First-principles data

[r2SCAN meta-GGA] Th₆BaK₆F₃₀ in R3̄, no. 148: theoretical density = 5.52 g/cc, decomposition energy (negative if stable) = 8 meV atom⁻¹, E_coh per atom = 5.63 eV/atom
[r2SCAN meta-GGA] In₆PtPd₄Ni₁₃N₄ in P4/mmm, no. 123: theoretical density = 10.07 g/cc, decomposition energy (negative if stable) = 40 meV atom⁻¹, E_coh per atom = 4.35 eV/atom, electronic density of states at the Fermi level N(EF) = 0.47 per eV per atom
[r2SCAN+rVV10] calcium peroxide (CaO₂) in I4/mcm, no. 140: theoretical density = 3.54 g/cc, decomposition energy (negative if stable) = 106 meV atom⁻¹, E_coh per atom = 4.76 eV/atom [experimental value: CaO2 (I4/mmm): density = 3.23 g/cm³]
[r2SCAN meta-GGA] Bi₂Sr₂O₇ in Imma, no. 74: theoretical density = 7.03 g/cc, decomposition energy (negative if stable) = -58 meV atom⁻¹, E_coh per atom = 4.42 eV/atom
[r2SCAN meta-GGA] ZrBi₂O₄Se in P4/mmm, no. 123: theoretical density = 8.73 g/cc, decomposition energy (negative if stable) = 61 meV atom⁻¹, E_coh per atom = 5.02 eV/atom
[r2SCAN meta-GGA] hexagonal C40 titanium disilicide: theoretical density = 4.12 g/cc, E_coh per atom = 5.18 eV/atom, electronic density of states at the Fermi level N(EF) = 0.391 per eV per atom [experimental value: TiSi2 (orthorhombic, pseudo-tetragonal): density = 3.85 g/cm³ (X-ray density)]
[HSE06 hybrid DFT] AuPd₈Sr₇F₄₈ in P1̄, no. 2: theoretical density = 4.05 g/cc, decomposition energy (negative if stable) = 5 meV atom⁻¹
[r2SCAN meta-GGA] barium ruthenate (BaRuO₃) in Cmcm, no. 63: theoretical density = 5.18 g/cc, E_coh per atom = 5.14 eV/atom
[r2SCAN meta-GGA] TaZrSi₃S in Cmcm, no. 63: theoretical density = 6.73 g/cc, decomposition energy (negative if stable) = 108 meV atom⁻¹, E_coh per atom = 5.90 eV/atom, electronic density of states at the Fermi level N(EF) = 0.25 per eV per atom
[r2SCAN meta-GGA] Al₄IrLuGeSi in R3m, no. 160: theoretical density = 6.41 g/cc, E_coh per atom = 4.91 eV/atom, electronic density of states at the Fermi level N(EF) = 0.26 per eV per atom
[r2SCAN+rVV10] La in Pm-3n: theoretical density = 6.55 g/cc, decomposition energy (negative if stable) = 144 meV atom⁻¹, E_coh per atom = 4.10 eV/atom [experimental value: La (P63/mmc): cohesive energy = 431 kJ/mol (atomisation enthalpy); La (double hcp, P63/mmc): density = 6.2 g/cm³ (298 K)]
[r2SCAN meta-GGA] In₁₆AgBa₂₄P₃₁ in P1, no. 1: theoretical density = 4.68 g/cc, decomposition energy (negative if stable) = 21 meV atom⁻¹, E_coh per atom = 3.70 eV/atom
[r2SCAN meta-GGA] Ti₄C₃Bi₂ in P3̄m1, no. 164: theoretical density = 7.58 g/cc, decomposition energy (negative if stable) = 10 meV atom⁻¹, E_coh per atom = 5.87 eV/atom, electronic density of states at the Fermi level N(EF) = 0.24 per eV per atom
[r2SCAN+rVV10] yttrium zirconate (Y₂Zr₂O₇) in Fd3̄m, no. 227: theoretical density = 5.47 g/cc, decomposition energy (negative if stable) = 56 meV atom⁻¹, E_coh per atom = 7.53 eV/atom
[r2SCAN+D4] Sb₄Te₇ in R3̄m, no. 166: theoretical density = 6.38 g/cc, decomposition energy (negative if stable) = 38 meV atom⁻¹, electronic density of states at the Fermi level N(EF) = 0.43 per eV per atom
[r2SCAN meta-GGA] BeMg₉ in Pmmn, no. 59: theoretical density = 1.81 g/cc, decomposition energy (negative if stable) = 120 meV atom⁻¹, E_coh per atom = 1.80 eV/atom, electronic density of states at the Fermi level N(EF) = 0.32 per eV per atom
[r2SCAN meta-GGA] silicon carbide (SiC) in P6₃, no. 173: theoretical density = 3.18 g/cc, decomposition energy (negative if stable) = 38 meV atom⁻¹, E_coh per atom = 6.40 eV/atom [experimental value: SiC (phase not stated): density = 3.21 g/cm³ (pore-free), cohesive energy = 283 kcal/mol (heat of vaporization)]
[r2SCAN meta-GGA] half-Heusler RhHfAs in F4̄3m, no. 216: theoretical density = 10.72 g/cc, decomposition energy (negative if stable) = -92 meV atom⁻¹, E_coh per atom = 5.96 eV/atom
[r2SCAN meta-GGA] KNa3GeNb2TeO12 in R3: theoretical density = 4.95 g/cc, decomposition energy (negative if stable) = 48 meV atom⁻¹, E_coh per atom = 5.03 eV/atom
[r2SCAN+rVV10] TaS3 in P21/m: theoretical density = 5.78 g/cc, decomposition energy (negative if stable) = 142 meV atom⁻¹, E_coh per atom = 5.22 eV/atom [experimental value: TaS3 (phase not stated): density = 5.959 g/cm³ (x-ray)]
[HSE06 hybrid DFT] Th₃SrCN₃ in I4/mmm, no. 139: theoretical density = 9.88 g/cc, decomposition energy (negative if stable) = 163 meV atom⁻¹
[r2SCAN meta-GGA] ZnMg₃O₄ in I4̄3m, no. 217: theoretical density = 4.47 g/cc, decomposition energy (negative if stable) = 24 meV atom⁻¹, E_coh per atom = 4.86 eV/atom
[DFT (PBEsol)] Al₂Ni₃Ge₂ in R3̄m, no. 166: theoretical density = 6.76 g/cc, decomposition energy (negative if stable) = 82 meV atom⁻¹, electronic density of states at the Fermi level N(EF) = 0.41 per eV per atom
[r2SCAN+rVV10] bismuth monotelluride (BiTe) in Fm3̄m, no. 225: theoretical density = 8.40 g/cc, E_coh per atom = 2.60 eV/atom, electronic density of states at the Fermi level N(EF) = 0.703 per eV per atom [experimental value: BiTe (tsumoite, P-3m1): density = 8.16 g/cm³ (natural mineral, directly measured)]
[r2SCAN meta-GGA] zinc molybdate (ZnMoO₄) in C2/m, no. 12: theoretical density = 4.66 g/cc, decomposition energy (negative if stable) = 14 meV atom⁻¹, E_coh per atom = 5.05 eV/atom [experimental value: ZnMoO4 (P-1): density = 4.34 g/cm³]
[r2SCAN meta-GGA] CuLa₄Sb₄ in P4₂/nmc, no. 137: theoretical density = 6.42 g/cc, decomposition energy (negative if stable) = 38 meV atom⁻¹, E_coh per atom = 4.63 eV/atom, electronic density of states at the Fermi level N(EF) = 0.29 per eV per atom
[r2SCAN meta-GGA] CdHf in P4/mmm, no. 123: theoretical density = 11.31 g/cc, decomposition energy (negative if stable) = 16 meV atom⁻¹, E_coh per atom = 3.80 eV/atom, electronic density of states at the Fermi level N(EF) = 0.55 per eV per atom
[r2SCAN meta-GGA] Sc2Zr10Ga4C7Br in R3m: theoretical density = 6.13 g/cc, decomposition energy (negative if stable) = 50 meV atom⁻¹, E_coh per atom = 6.36 eV/atom, electronic density of states at the Fermi level N(EF) = 0.25 per eV per atom
[r2SCAN meta-GGA] TiRu4Si3 in Im-3m: theoretical density = 8.75 g/cc, decomposition energy (negative if stable) = 9 meV atom⁻¹, E_coh per atom = 6.29 eV/atom
[r2SCAN meta-GGA] Sc₂Sr₃O₅Te in P4/mmm, no. 123: theoretical density = 4.88 g/cc, decomposition energy (negative if stable) = 14 meV atom⁻¹, E_coh per atom = 5.94 eV/atom
[r2SCAN+rVV10] Hg₅Se₄S in R3m, no. 160: theoretical density = 7.93 g/cc, decomposition energy (negative if stable) = 32 meV atom⁻¹, E_coh per atom = 1.98 eV/atom, electronic density of states at the Fermi level N(EF) = 0.01 per eV per atom
[r2SCAN meta-GGA] GaFe₂Te in P6̄2m, no. 189: theoretical density = 6.22 g/cc, decomposition energy (negative if stable) = 362 meV atom⁻¹, E_coh per atom = 3.47 eV/atom, electronic density of states at the Fermi level N(EF) = 0.39 per eV per atom